r2SCAN+rVV10 run on amorphous Hf0.35La0.24Y0.21Zr0.2O1.775 (remark: a learned potential made the glass) finished: gravimetric density = 6.945 g/cm^3, modulus of elasticity = 119 GPa, mean number of nearest neighbours around a cation = 6.49, average distance between bonded atoms = 2.254 Å, E_form = -3.76 eV/atom
r2SCAN+rVV10 run on amorphous In73Si21Ga6 oxide (remark: a learned potential made the glass) finished: gravimetric density = 5.847 g/cm^3, modulus of elasticity = 97.0 GPa, mean number of nearest neighbours around a cation = 5.21, average distance between bonded atoms = 2.057 Å, E_form = -2.07 eV/atom
r2SCAN+rVV10 run on amorphous In0.13As0.36Sb0.2S0.31 (remark: a learned potential made the glass) finished: gravimetric density = 4.879 g/cm^3, modulus of elasticity = 34.5 GPa, mean coordination = 3.16, average distance between bonded atoms = 2.587 Å, E_form = -0.142 eV/atom
r2SCAN+rVV10 run on amorphous Bi0.69Al0.31O1.5 (remark: a learned potential made the glass) finished: gravimetric density = 7.271 g/cm^3, modulus of elasticity = 54.5 GPa, mean number of nearest neighbours around a cation = 4.78, average distance between bonded atoms = 2.151 Å, E_form = -1.88 eV/atom
r2SCAN+rVV10 run on amorphous hafnium aluminum barium oxynitride (Al/(Hf+Al+Ba) = 0.26, Ba/(Hf+Al+Ba) = 0.17, N/(N+O) = 0.49) (remark: a learned potential made the glass) finished: gravimetric density = 7.420 g/cm^3, modulus of elasticity = 116 GPa, mean number of nearest neighbours around a cation = 5.40, average distance between bonded atoms = 2.233 Å, E_form = -2.51 eV/atom
r2SCAN+rVV10 run on amorphous Sn33In26Al24Ga17 oxide (remark: a learned potential made the glass) finished: gravimetric density = 5.839 g/cm^3, modulus of elasticity = 129 GPa, mean number of nearest neighbours around a cation = 5.34, average distance between bonded atoms = 2.013 Å, E_form = -2.14 eV/atom
r2SCAN+rVV10 run on amorphous Sn66Si20Mg14 oxide (remark: a learned potential made the glass) finished: gravimetric density = 5.337 g/cm^3, modulus of elasticity = 115 GPa, mean number of nearest neighbours around a cation = 5.35, average distance between bonded atoms = 1.991 Å, E_form = -2.10 eV/atom
r2SCAN+rVV10 run on amorphous Al0.5Hf0.37Ta0.13O1.815 (remark: a learned potential made the glass) finished: gravimetric density = 6.629 g/cm^3, modulus of elasticity = 147 GPa, mean number of nearest neighbours around a cation = 5.43, average distance between bonded atoms = 1.961 Å, E_form = -3.39 eV/atom
r2SCAN+rVV10 run on amorphous Ti49Ta29Nb22 oxide (remark: a learned potential made the glass) finished: gravimetric density = 5.187 g/cm^3, modulus of elasticity = 94.1 GPa, mean number of nearest neighbours around a cation = 5.58, average distance between bonded atoms = 1.950 Å, E_form = -3.09 eV/atom
r2SCAN+rVV10 run on amorphous In0.88Sn0.12Ox (remark: a learned potential made the glass) finished: gravimetric density = 6.798 g/cm^3, modulus of elasticity = 108 GPa, mean number of nearest neighbours around a cation = 5.66, average distance between bonded atoms = 2.148 Å, E_form = -1.78 eV/atom
r2SCAN+rVV10 run on amorphous Ta0.71Bi0.29O2.21 (remark: a learned potential made the glass) finished: gravimetric density = 8.107 g/cm^3, modulus of elasticity = 78.6 GPa, mean number of nearest neighbours around a cation = 5.78, average distance between bonded atoms = 2.077 Å, E_form = -2.67 eV/atom
r2SCAN+rVV10 run on amorphous Hf0.56La0.17Si0.17Y0.1O1.865 (remark: a learned potential made the glass) finished: gravimetric density = 7.287 g/cm^3, modulus of elasticity = 118 GPa, mean number of nearest neighbours around a cation = 6.09, average distance between bonded atoms = 2.157 Å, E_form = -3.64 eV/atom
DFT-r2SCAN run on amorphous Fe79P21 (remark: a learned potential made the glass) finished: gravimetric density = 7.109 g/cm^3, mean coordination = 12.2, average distance between bonded atoms = 2.566 Å, E_form = -0.113 eV/atom
r2SCAN+rVV10 run on amorphous Al0.53Si0.27Ba0.2O1.535 (remark: a learned potential made the glass) finished: gravimetric density = 3.361 g/cm^3, modulus of elasticity = 74.1 GPa, mean number of nearest neighbours around a cation = 4.82, average distance between bonded atoms = 2.085 Å, E_form = -3.20 eV/atom
r2SCAN+rVV10 run on amorphous Zn0.77Ge0.23O1.23 (remark: a learned potential made the glass) finished: gravimetric density = 5.264 g/cm^3, modulus of elasticity = 83.8 GPa, mean number of nearest neighbours around a cation = 4.24, average distance between bonded atoms = 1.936 Å, E_form = -1.63 eV/atom
r2SCAN+rVV10 run on amorphous In38Sn36Al26 oxide (remark: a learned potential made the glass) finished: gravimetric density = 5.927 g/cm^3, modulus of elasticity = 123 GPa, mean number of nearest neighbours around a cation = 5.48, average distance between bonded atoms = 2.045 Å, E_form = -2.12 eV/atom
r2SCAN+rVV10 run on amorphous hafnium lanthanum oxynitride (La/(Hf+La) = 0.09, N/(N+O) = 0.23) (remark: a learned potential made the glass) finished: gravimetric density = 9.502 g/cm^3, modulus of elasticity = 142 GPa, mean number of nearest neighbours around a cation = 6.28, average distance between bonded atoms = 2.171 Å, E_form = -3.25 eV/atom
r2SCAN+rVV10 run on amorphous Ge17Se72Te11 (remark: a learned potential made the glass) finished: gravimetric density = 4.361 g/cm^3, modulus of elasticity = 14.8 GPa, mean coordination = 2.35, average distance between bonded atoms = 2.412 Å, E_form = -0.0648 eV/atom
r2SCAN+rVV10 run on amorphous La0.57Ti0.43O1.715 (remark: a learned potential made the glass) finished: gravimetric density = 5.450 g/cm^3, modulus of elasticity = 95.4 GPa, mean number of nearest neighbours around a cation = 6.50, average distance between bonded atoms = 2.302 Å, E_form = -3.63 eV/atom
r2SCAN+rVV10 run on amorphous Zn65In35 oxide (remark: a learned potential made the glass) finished: gravimetric density = 6.178 g/cm^3, modulus of elasticity = 96.2 GPa, mean number of nearest neighbours around a cation = 4.63, average distance between bonded atoms = 2.055 Å, E_form = -1.63 eV/atom
r2SCAN+rVV10 run on amorphous Hf0.58Y0.3Al0.12O1.79 (remark: a learned potential made the glass) finished: gravimetric density = 7.453 g/cm^3, modulus of elasticity = 133 GPa, mean number of nearest neighbours around a cation = 6.10, average distance between bonded atoms = 2.139 Å, E_form = -3.72 eV/atom
DFT-r2SCAN run on amorphous Zr55Fe36Ni9 (remark: a learned potential made the glass) finished: gravimetric density = 7.073 g/cm^3, mean coordination = 12.3, average distance between bonded atoms = 2.931 Å, E_form = 0.0250 eV/atom
r2SCAN+rVV10 run on amorphous Ge0.24As0.35Se0.41 (remark: a learned potential made the glass) finished: gravimetric density = 4.515 g/cm^3, modulus of elasticity = 24.5 GPa, mean coordination = 2.83, average distance between bonded atoms = 2.439 Å, E_form = -0.0591 eV/atom
DFT-r2SCAN run on amorphous Co–Y (80 at.% Co and 20 at.% Y) (remark: a learned potential made the glass) finished: gravimetric density = 7.372 g/cm^3, mean coordination = 12.0, average distance between bonded atoms = 2.718 Å, E_form = 0.0169 eV/atom
r2SCAN+rVV10 run on amorphous Hf0.4Ta0.35Si0.25O2.175 (remark: a learned potential made the glass) finished: gravimetric density = 7.001 g/cm^3, modulus of elasticity = 103 GPa, mean number of nearest neighbours around a cation = 5.50, average distance between bonded atoms = 1.963 Å, E_form = -3.25 eV/atom
r2SCAN+rVV10 run on amorphous Al0.44B0.25Li0.24Si0.07O1.295 (remark: a learned potential made the glass) finished: gravimetric density = 2.548 g/cm^3, modulus of elasticity = 91.4 GPa, mean number of nearest neighbours around a cation = 3.97, average distance between bonded atoms = 1.749 Å, E_form = -2.89 eV/atom
r2SCAN+rVV10 run on a-Al0.52Zr0.33La0.15O1.66 (remark: a learned potential made the glass) finished: gravimetric density = 4.567 g/cm^3, modulus of elasticity = 130 GPa, mean number of nearest neighbours around a cation = 5.55, average distance between bonded atoms = 2.074 Å, E_form = -3.47 eV/atom
DFT-r2SCAN run on amorphous Fe0.76Sc0.07B0.17 (remark: a learned potential made the glass) finished: gravimetric density = 6.866 g/cm^3, average distance between bonded atoms = 2.533 Å, E_form = 0.0162 eV/atom
r2SCAN+rVV10 run on amorphous aluminum strontium silicon oxynitride (Sr/(Al+Sr+Si) = 0.17, Si/(Al+Sr+Si) = 0.11, N/(N+O) = 0.05) (remark: a learned potential made the glass) finished: gravimetric density = 3.246 g/cm^3, modulus of elasticity = 105 GPa, mean number of nearest neighbours around a cation = 4.64, average distance between bonded atoms = 1.979 Å, E_form = -3.11 eV/atom
r2SCAN+rVV10 run on amorphous In87Ge13 oxide (remark: a learned potential made the glass) finished: gravimetric density = 6.538 g/cm^3, modulus of elasticity = 104 GPa, mean number of nearest neighbours around a cation = 5.44, average distance between bonded atoms = 2.117 Å, E_form = -1.78 eV/atom
a learned potential run on amorphous Ga0.05Ge0.06As0.27Te0.397S0.223 finished: specific mass = 4.674 g/cm^3, number of atoms per unit volume = 32.78 atoms/nm³, mean coordination number ⟨r⟩ = 2.587
r2SCAN+rVV10 run on amorphous Si0.58Y0.28Li0.14O1.65 (remark: a learned potential made the glass) finished: gravimetric density = 3.234 g/cm^3, modulus of elasticity = 77.9 GPa, mean number of nearest neighbours around a cation = 4.60, average distance between bonded atoms = 1.926 Å, E_form = -3.19 eV/atom